Calculated properties

When C2H4 adsorbed on aminated monoclinic HfO2(001), with 3.8 bridging NH2 and 3.8 bridging OH per nm² (coverage 0.95 per nm², intact) is calculated with r2SCAN+rVV10 (remark: not checked against measurements; the surface is metastable, as it has a lower form), the electronic adsorption energy ΔE_ads, exothermic negative is -0.37 eV.
We ran rev-vdW-DF2 on SiH3CH3 on Ni-terminated δ-Ni2Si(100) (b < a < c setting) with 5.7 Cl nm⁻² preadsorbed (1.05 nm² cell) (remark: this method missed its lab check on clean surfaces) and found that its adsorbate binding energy (negative = attractive) is -1.48 eV.